First-principles data

| compound | space group | theory | E_form [eV per atom] |
|---|---|---|---|
| SnPbCsI₅ | Fmmm, no. 69 | MACE-MPA-0 (machine-learned potential) | -0.97 |